Calculated properties

Mo vacancy near the interface of h-BN on monolayer MoS2, 3.1 Å into monolayer MoS₂ from interface 2, site bonded to 6 S by HSE06+D3(BJ) (remark: one site in one model; the carrier is trapped on other atoms nearby; not converged with the cell's size; a broken-symmetry spin state; this method missed its lab check) → transition level above valence band of h-BN (0/-1) 1.34 eV, transition level below conduction band of h-BN (0/-1) 4.19 eV, Fermi level at the -1/-2 charge-state crossover, relative to the monolayer MoS₂ VBM 1.66 eV, transition level below conduction band of monolayer MoS2 (-1/-2) 0.46 eV, transition level above valence band of h-BN (-1/-2) 2.07 eV, transition level below conduction band of h-BN (-1/-2) 3.46 eV